Calculated properties

antiferrodistortive SrTiO3, technetium at the titanium position (Tc_Ti), charge +2, spin 1/2, about C1 symmetry, nucleus: O with 1 Tc at 1.87 Å, 1 Ti at 2.13 Å and 2 Sr at 2.73 to 2.75 Å, 1.87 Å from the atom with the most spin | DD-PBE0 on HSE06 geometries (remark: some of the distortion may be the host's own; the sign means little, as η is near 1) | ¹⁷O NQCC 2.83 MHz
tetragonal (P42/nmc) phase of ZrO2 doped with Ca on 6.25% of cation sites, with 3.12% of the O sites vacant for charge compensation, epitaxially strained to the (001) plane of the polar phase at +2% biaxial strain, in its own lowest-energy orientation, single Zr30Ca2O62 SQS | r²SCAN+rVV10 (remark: not checked against measurements; the tetragonal cell is distorted, and is tetragonal only on average) | pseudocubic short-axis length 5.075 Å | median of the three pseudocubic lattice parameters 5.193 Å | max(a_pc, b_pc, c_pc) 5.325 Å
AlN(10-10) fully covered with Al-OH and N-H groups (one OH per top Al, one H per top N), Si atom (in Cl5Si2; bonded to 3 Cl and Si) of the adsorbed product of the step O-H* + Si2Cl6 → O-Si(SiCl3)Cl2* + HCl (SiCl3 = trichlorosilyl), coverage 1.08 × 10¹⁴ cm⁻² | r²SCAN+rVV10 (remark: the surface is metastable, as it has a lower form; the product may have lower forms) | minimum bond distance r_min(Si–Cl) 2.04 Å | maximum Si–Cl bond length 2.05 Å | Si-Si bond distance 2.35 Å | Δz above the uppermost heavy atom of the adsorbate-free surface 2.7 Å
thermally driven atomic layer deposition of NiSi2 on the Si termination of NiSi2(111) by alternating exposure to Ni(iPr-DAB)2 and then SiH2I2, doses: 10 Pa for 2 s then 100 Pa for 10 s, with 5 s purges, iPr-dad: 1,4-diisopropyl-1,4-diazabutadiene | a mean-field microkinetic model on optB88-vdW//rev-vdW-DF2 (worse than guessing on published processes) (remark: this model missed its lab check; growth from the precursor alone may be false; the model has no sink for the precursor's carbon, so any that stays limits growth; some by-products' volatility is assumed; no growth of NiSi2, with solid Si3N4 favoured; that may be false, as this functional puts deposition too far uphill) | net Ni loading per cycle at T = 200 °C 0.00 atoms/nm² | net Si loading per cycle at T = 200 °C 0.00 atoms/nm²
bare MgO(100), ordered monolayer of C6H6O (R-OH → RO* + H*, R = phenyl, H* on a surface anion), 3.79 molecules per nm², 2 per cell | rev-vdW-DF2 (remark: this kind of calculation missed its lab check; such changes were mostly too negative; protons moved, so the layer isn't quite the equation's product) | coating-induced vacuum level shift without band bending 0.68 eV
low-cristobalite SiO2(101) with 4.9 single silanol groups per square nanometre, reaction O-GeMe3* + O3 → O-GeMe2(OOOMe)* (oxidant's insertion; following O-H* + GeMe4 → O-GeMe3* + CH4; the grafted Ge is bonded to one O of the surface), 1.63 nm² surface cell | RPBE//r²SCAN+rVV10 (remark: not checked against measurements) | E_ads before reaction (negative = bound) 0.12 eV | reaction energy relative to the separated reactants -1.52 eV | reaction energy ΔE, separated reactants → product, at the most favorable site found -1.92 eV
amorphous In-Zn-O with In:Zn = 1:1, O atom (bonded to 2 In and 1 Zn; to 3 In and 1 Zn without the defect; 1.64 Å from the defect) at interstitial H (charge -1; as a hydroxyl; nearest metals In at 2.6 Å, Zn at 2.6 Å, In at 2.6 Å, In at 2.9 Å and Zn at 2.9 Å) | LAK on r²SCAN geometries (remark: such values missed their lab check; a learned potential made the glass; metals trap two of the electrons, and in HSE06 such forms are almost never as stable as charge +1; includes a lasting rearrangement of the glass) | C_Q(¹⁷O) 2.06 MHz
rearranged form of fluorinated wurtzite ZnO(10-10), with F, recoil ejection of O from the surface, O atom 1.75 Å below the topmost atom, with 4 O-Zn bonds to the surface, recoil along the outward surface normal, 1.34 nm² cell, 0 K | DFT-r2SCAN (remark: not checked against measurements) | unrelaxed removal energy of neutral O (all atoms fixed) 7.02 eV
bilayer of HfSSe (Se-Hf-S from the bottom) on HfSSe (S-Hf-Se from the bottom) in AbC CbA stacking, bottom-up stacking notation, uppercase anions | r²SCAN+rVV10 (remark: not checked against measurements) | relative energy ΔE (reference: AbC AcB stacking) 67.39 meV per unit cell | interlayer spacing d (between the facing atomic planes) 3.749 Å
the reaction CH2N* → HCN* + H* on Co/Si-terminated CoSi2(110) | RPBE//rev-vdW-DF2 | activation energy from the adsorbed reactant 1.18 eV
the second transition state in the aqueous cleavage of the Si-Si bond of SiF3-SiH2CH3 (a cluster model of carbon-doped silicon) by OH⁻, 3 further explicit waters, etchant at 1 mol/L, associative path; at this point: Si-Si breaks | ωB97M-V/SMD//B3LYP-D4 | bond order (Wiberg) of the Si–Si linkage to the departing fragment 0.13 | charge of the central Si in Knizia's intrinsic atomic orbital scheme 2.06 e | charge of the departing Si atom in the intrinsic atomic orbital basis -0.02 e
sinoite (Si2N2O), complex of boron at the silicon position and a nitrogen antisite on the oxygen site (B_Si–N_O), charge -1, spin 1/2, about C1 symmetry, nucleus: Si with 4 N at 1.69 to 1.75 Å, 1.69 Å from the atom with the most spin | r²SCAN on HSE06 geometries (remark: the isotropic part lacks core polarization) | ²⁹Si a_iso 39.0 MHz | anisotropic ²⁹Si hyperfine constant b (A∥ = a + 2b) -1.67 MHz